Calculated properties

r2SCAN with HSE06 band edges run on film of TaSi2 on Si(111) finished: φBn = 0.487 eV, φBp = 0.632 eV [lab value: TaSi2 on Si: Schottky barrier for electrons = 0.59 eV (n-type), Schottky barrier for holes = 0.52 eV (p-type)]
r2SCAN with HSE06 band edges run on GdSi2 on Ge(001) (remark: 4f levels left out) finished: φBn = 0.271 eV, φBp = 0.382 eV
r2SCAN+rVV10 with HSE06 band edges run on RuAl(110) on LaScO3(001) (orthorhombic perovskite structure) finished: φBn = 2.48 eV
r2SCAN+rVV10 with HSE06 band edges run on bcc Mo(110) deposited on hexagonal PbI2(0001), fit 2 (remark: this method failed a lab check: a barrier's change between two metals on one substrate) finished: φBn = 0.00604 eV, φBp = 2.19 eV